Calculated properties

a free-standing (111) film of 5 cation layers cut from polar orthorhombic (Pca21) ZrO2, polar axis c, with 4 HF taken up on each face per 46 Å² cell
functional: r2SCAN+rVV10
remark: not checked against measurements
⟨M–O⟩ bond length of 4-coordinated O at the negative polar (P⁻) termination: 2.19 Å
avg. O Bader charge (bound to 4 cations, negative polar face): -1.34 e
mean Bader charge of H2O bound to no cations (at the polarization's negative face): 0.06 e
mean metal–H2O distance for H2O bonded to 1 metal atom at the negative polar face: 2.15 Å
average Bader charge qB of H2O attached to 1 cation on the negatively polarised face: 0.04 e

BaCu2P4 (space group Fddd), r2SCAN-relaxed structure, a < b < c
functional: LAK
product of bulk resistivity and electron mean free path for current along a, with constant mean free path: 159 ×10⁻¹⁶ Ω m²
product of bulk resistivity and electron mean free path for current along b, with constant mean free path: 138 ×10⁻¹⁶ Ω m²
c-axis ρ₀λ figure of merit in the constant-mean-free-path approximation: 145 ×10⁻¹⁶ Ω m²
resistivity × mean free path (constant MFP, based on direction-averaged conductivity): 147 ×10⁻¹⁶ Ω m²

gas-phase dissociative ionization e⁻ + GaCl2(OSiMe3) → GaCl(OSiMe3)⁺ (rearranged) + Cl + 2 e⁻
functional: PBE0-D3(BJ)//ωB97X-D3(BJ)
remark: not checked against measurements
thermochemical threshold at 0 K: 10.18 eV

intermediate in the aqueous cleavage of the Si-C bond of Si(CH2SiH3)(OH)2-CH2SiH3 (a cluster model of SiC or SiCO) by HF2⁻, 3 further explicit waters, etchant at 1 mol/L, associative path; at this point: adduct
functional: B3LYP-D4/C-PCM
d(Si–C) for the bond to the leaving group: 1.888 Å
Si–F bond distance (new bond): 1.778 Å
bond angle between the newly attached and departing groups: 91 °

GaInO4Zn (space group P2/m), Ga-on-Zn antisite neighboring an O vacancy defect (Ga_{Zn}–Vac_{O}), cation-ordered structure, O site coordinated by 2 Ga + 2 Zn, average distance 1.99 Å, total magnetic moment 1 μB for q = +2 and 0 μB for q = +1, metastable configuration for q = +2
functional: HSE06
remark: one charge is never the lowest (negative U); the pair isn't bound at some charges; from an extrapolated curve; such barriers missed their lab check, and real ones can be far lower
classical electron trapping barrier from configuration-coordinate potential energy curves, defect charge +2 before capture: 0.02 eV

single Ru adatom on Si(100)-(2×1), with one OH and one H on each dimer, and every OH on the same side of the row, with any surface reaction taken into account
functional: PBEsol
remark: the same calculation in r2SCAN+rVV10 missed its lab check; an atom lies within the surface; it reacts with the surface, and a lower structure may well be missing
−E_ads, relative to the free atom (positive for stable adsorption): 6.43 eV

C4NiSc3 (space group Immm), r2SCAN-relaxed structure, a < b < c
functional: PBEsol + Boltzmann transport with a constant relaxation time
remark: the same calculation in r2SCAN missed its lab check on Hall coefficients for a constant mean free path; the mean Hall coefficient's sign depends on the scattering that is assumed; so anisotropic that a polycrystal's value can lie far from the mean
weak-field ordinary Hall coefficient at 295 K with the magnetic field along the a axis: 0.957 ×10⁻¹⁰ m³/C
ordinary RH at 295 K (H ∥ b, low-field limit, negative if electron-like): 1.07 ×10⁻¹⁰ m³/C
weak-field ordinary Hall constant at 295 K for a c-axis field (positive if hole-like): 5.08 ×10⁻¹⁰ m³/C
ordinary Hall coefficient R0 in the weak-field limit at 295 K, averaged over directions (negative for electron-like carriers): 2.37 ×10⁻¹⁰ m³/C

the gas-phase reaction MoO2Br2 + HOSiH2OSiH2OH → MoO2(OSiH2OSiH2OH)Br + HBr, second reactant: a molecular model of a pair of neighbouring silanols; surface modeled: silica
functional: ωB97X-D3(BJ)
distance between the Mo and Br atoms of the reacting bond in the first reactant: 2.38 Å
MBO(Mo–Br) for the reacting bond in the first reactant: 1.03
Hirshfeld partial charge on the Mo atom of the first reactant: 0.83 e
H-O distance (shorter reacting bond in the second reactant): 0.96 Å
H-O Mayer bond order (shorter reacting bond in the second reactant): 0.94
H-O distance (longer reacting bond in the second reactant): 0.97 Å

polar orthorhombic (Pca21) Hf0.5Zr0.5O2 with Co on 9.38% of the cation sites and compensating vacancies on 4.69% of the O sites, stress-free, one quasi-random Zr15Hf14Co3O61 cell
functional: r2SCAN+rVV10
remark: not checked against measurements
bulk modulus (Voigt–Reuss–Hill average): 198 GPa
arithmetic mean of the Voigt and Reuss shear moduli: 83 GPa

gaseous ZrCp(NMe2)2⁻, singlet, anion of: (cyclopentadienyl)bis(dimethylamido)zirconium
functional: ωB97X-D3(BJ)
remark: a ground state's spin is unsure; more diffuse functions might bind the anion more; the ion is at best metastable
minimum Zr–C distance between central atom and ligand: 2.365 Å
longest Zr–C distance from the central atom to a ligand: 2.598 Å
minimum Zr–N distance between central atom and ligand: 2.103 Å
longest Zr–N distance from the central atom to a ligand: 2.117 Å
narrowest Cp-Zr-N angle: 113 °
largest Cp(centroid)–Zr–N angle: 131 °

reaction CH3CHCH2* + O* → CH2CHCH2* + OH* on the Cu(111) surface
functional: r2SCAN+rVV10//rev-vdW-DF2
remark: not checked against measurements
ΔE of reaction with adsorbates at infinite separation: -0.33 eV

CH3* on Ni(111), 0.85 nm² of surface per periodic cell
functional: rev-vdW-DF2
electron work function at a surface coverage of 9.4 nm⁻²: 4.32 eV
average Bader charge per adsorbate at a coverage of 9.4 nm⁻²: -0.26 e
electron work function at a surface coverage of 10.6 nm⁻²: 4.37 eV
average Bader charge per adsorbate at a coverage of 10.6 nm⁻²: -0.25 e

1H-MoS2 monolayer, free-standing, with one top-side S point vacancy and one Fe atom
functional: rev-vdW-DF2 on r2SCAN+rVV10 geometries
remark: not checked against measurements; assumes that the spin changes freely
Ea for penetration of the sheet from above, from the landing site: 2.94 eV
through-layer migration barrier for an atom landing on the lower face, relative to its landing site: 1.51 eV

WO2F adsorbed on Si-terminated t-WSi2(112)
functional: detailed balance with unit sticking on r2SCAN+rVV10//rev-vdW-DF2
remark: the same calculation in rev-vdW-DF2 missed its lab check on binding energies
log10 of the thermal desorption rate constant k_des in s⁻¹ at 200 °C: -34.4
log10 of the thermal desorption rate constant k_des in s⁻¹ at 300 °C: -25.1
log10 of the thermal desorption rate constant k_des in s⁻¹ at 400 °C: -18.6

dissociative electron attachment to gas-phase Be(OH) giving OH⁻ and Be
functional: r2SCAN-D4//ωB97X-D3(BJ)
remark: not checked against measurements
thermochemical threshold at 0 K: 3.21 eV

180° domain wall on the (110) plane in tetragonal BaTiO3, both lattice directions normal to the polar axis strained by -1%
functional: HSE06 on r2SCAN+rVV10 geometries
remark: not checked against measurements; may not be converged with the cell's length
Peierls energy barrier for one-step translation of the whole domain wall: 58.0 mJ/m²

amorphous In-Ga-Zn oxide (In:Ga:Zn = 2:1:3), In atom (neighbours O at 2.10, 2.11, 2.12, 2.16 and 2.22 Å; nearest metal Ga at 3.08 Å; 2.45 Å from the defect) at an O vacancy (charge +1; the missing O was bonded to 2 In, 1 Ga and 1 Zn; nearest metals Ga at 1.8 Å, In at 2.3 Å, In at 2.4 Å, Zn at 2.5 Å and Ga at 3.2 Å)
functional: LAK on r2SCAN geometries
remark: not checked against measurements; a learned potential made the glass; it may ionize in a larger cell; the isotropic part lacks core polarization; this form is never the stable one in HSE06
¹¹⁵In isotropic hyperfine coupling constant: 213 MHz
principal ¹¹⁵In hyperfine coupling constant of least magnitude: 202 MHz
intermediate-magnitude principal value of the ¹¹⁵In hyperfine tensor: 203 MHz
principal hyperfine parameter Aii of ¹¹⁵In (largest in magnitude): 235 MHz

gaseous ZrCl3(OAc), name: (acetato)trichlorozirconium
functional: ωB97M-V//ωB97X-D3(BJ)
proportion of Zr 4d character in the extra electron's orbital in the optimised anion structure: 73 %
proportion of Cl 3p character in the extra electron's orbital in the optimised anion structure: 9 %
proportion of Zr 5s character in the extra electron's orbital in the optimised anion structure: 6 %
proportion of C 2p character in the extra electron's orbital in the optimised anion structure: 4 %
residual weight of the relaxed anion's extra-electron orbital after projecting out the occupied free-atom shells: 8 %
root-mean-square (RMS) radius of the orbital occupied by the extra electron in the geometry-optimized anion: 1.7 Å

rutile TiO2 with 2 Al for Ti and 1 O vacancy in 16 formula units, lowest arrangement found, (100) film at -2% biaxial strain, space group Cm, the ideal rutile cell's axes, single domain at 0 K and fixed strain
functional: LDA
remark: the same calculation in r2SCAN+rVV10 missed its lab check; the rutile cell can't hold a distortion that may lower it; undoped rutile TiO2 comes out much too soft
min. principal dielectric constant (static): 49.4
intermediate principal value of the static permittivity tensor: 80.5
maximum static dielectric eigenvalue ε_max: 154

TS of the protolysis MoCl5(g) + HI(g) → MoCl4I(g) + HCl(g), doublet pathway
functional: ωB97X-D3(BJ)
Mo···Cl separation in the bond undergoing cleavage: 2.49 Å
breaking-bond Mo-Cl MBO: 0.71
H···I separation in the bond undergoing cleavage: 1.79 Å
breaking-bond H-I MBO: 0.59
interatomic distance R(Mo-I) of the incipient bond: 2.89 Å
Mayer bond order between the bond-forming Mo and I atoms: 0.65

gas-phase dissociation BMe(OMe)2 → BMe(OMe) + OCH3
functional: ωB97M-V//ωB97X-D3(BJ)
remark: not checked against measurements
dissociation energy at 0 K: 5.76 eV

wurtzite AlN alloyed with La at 33.3% of the cation sites, (0001)-oriented film at 0% biaxial strain, single Al32La16N48 special quasirandom structure
functional: r2SCAN
remark: the same calculation in r2SCAN+rVV10 missed its lab check
kt²: 3.0 %

fluorine substituting for oxygen in amorphous indium gallium zinc oxide (In:Ga:Zn = 10:1:1), at an O site with original In–O bond lengths of 2.07, 2.10 and 2.16 Å, EF at the CBM, referenced to ½F2 and ½O2
functional: HSE06 (relaxed in HSE06)
remark: a learned potential made the glass; not checked against measurements; one site in one model; the ion has left its site, so it's more like an interstitial near a neutral vacancy
energy required to form the defect in charge state -1: 0.71 eV

wurtzite GaN (space group P63mc), Cr on Ga's site, charge 0, spin 3/2, about C1 symmetry, nucleus: Ga with 4 N at 1.95 to 1.96 Å, 3.2 Å from the atom with the most spin, mean of 2 alike
functional: PBEsol on HSE06 geometries
remark: the isotropic part lacks core polarization
⁶⁹Ga isotropic hyperfine coupling: 31.9 MHz
axial hyperfine coupling constant b of ⁶⁹Ga (with A∥ = a + 2b): 1.36 MHz